| Formula | Symmetry | System | measured | Theory | Remark | Result |
|---|---|---|---|---|---|---|
| MgNi2Si2(001) surface | Cmcm | no spin | - | r2SCAN | - | vacuum work function 3.08 eV |
| calcium pyrotantalate | Cmcm | - | - | r2SCAN | - | formation energy per atom -3.29 eV per atom |
| Ti3Pd2(105) surface | I4/mmm | - | - | r2SCAN | - | surface formation energy 1.74 J/m2 |
| D019 La3Al | - | - | - | r2SCAN | - | modulus of elasticity in shear 20 GPa; Young modulus 52 GPa |
| Mn6Si2B | P-62m | - | - | r2SCAN | - | modulus of elasticity in shear 103 GPa; Young modulus 246 GPa |
| LiTiVO4 | Imma | - | - | r2SCAN+U | - | net magnetization 0.00 μ_B/atom |
| MnRh2O4 | Fd-3m | - | - | r2SCAN+U | - | atomic volume 11.5 Å³ per atom |
| Ca2PI | R-3m | - | - | HSE06 | - | net magnetization 0.00 μ_B/atom |
| TiO(SO4) | C2/c | (010) surface | - | r2SCAN | - | VBM depth below vacuum 8.36 eV |
| ThRu2B2 | Fddd | - | - | r2SCAN | - | B0 202 GPa |
| HfCoGa2 | I4mm | (101) surface, no spin | - | r2SCAN | - | surface formation energy 1.97 J/m2 |
| Ti2Mn3Ge(10-11) surface | P63/mmc | - | - | r2SCAN | - | surface formation energy 1.99 J/m2 |
| Co4GaGe3(21-31) surface | R3 | - | - | r2SCAN | - | surface formation energy 1.50 J/m2 |
| InAlN2 | Pna21 | (010) surface | - | r2SCAN | - | surface formation energy 1.95 J/m2 |
| Cu(H2PO2)2 | Pbca | - | - | r2SCAN+rVV10 | the magnetic order is undecided | highest magnetic moment on any atom 0.72 Bohr magnetons; saturation magnetization 0.00 T; energy gain of the FM state over the most stable alternative spin configuration 0.0 meV per magnetic atom |
| Ag2NiCl4 | Imma | - | - | HSE06 | - | formation energy per atom -0.86 eV per atom |
| Tc2Ge | I4/mmm | - | - | r2SCAN | - | B0 267 GPa |
| CuCdF4 | I4/mcm | - | - | r2SCAN | - | B0 104 GPa |
| orthorhombic SiP | Cmc21 | - | formation enthalpy -15 kcal/mol | the RPA on formation and cohesion (on r2SCAN's orbitals) | - | RPA cohesive energy 4.09 eV per atom; formation energy from exact exchange plus RPA correlation (EXX+RPA) -0.18 eV per atom |
| Ge2VO6 | C2/c | - | - | r2SCAN+U | - | formation energy per atom -2.01 eV per atom |
| MnNi3(114) surface | I4/mmm | - | - | r2SCAN | - | surface formation energy 2.12 J/m2 |
| CoNiAs4 | P2/m | - | - | r2SCAN | - | net magnetization 0.00 μ_B/atom |
| Y4NiGe8 | Pmm2 | - | - | r2SCAN | - | formation energy per atom -0.69 eV per atom |
| GaTi3N2 | P63/mmc | - | - | the RPA on formation and cohesion (on r2SCAN's orbitals) | from hcp Ti | formation energy from exact exchange plus RPA correlation (EXX+RPA) -1.40 eV per atom |
| Cd4Te3Se | Pmn21 | - | - | r2SCAN+rVV10 | - | formation energy per atom -0.56 eV per atom |
| Hf3Se4 | P63/m | - | - | r2SCAN | - | B0 68 GPa |
| MgZn2-type TiZn2 | - | - | - | r2SCAN | - | B0 118 GPa |
| Pt3Te2 | R32 | - | - | r2SCAN+rVV10 | - | B0 126 GPa |
| Y3Ni3Ga8 | Immm | - | - | PBEsol | - | formation energy per atom -0.64 eV per atom |
| MgCd2S3 | Imm2 | - | - | r2SCAN+rVV10 | - | B0 62 GPa |
| CoPTe | Pbca | - | - | r2SCAN | - | D_calc 7.15 g/cc; E_hull (compound itself excluded from the hull) 56 meV per atom; atomization energy per atom 3.74 eV per atom |
| Sr2FeN2 | P-1 | - | - | r2SCAN | - | D_calc 4.65 g/cc; E_hull (compound itself excluded from the hull) 12 meV per atom; atomization energy per atom 4.31 eV per atom |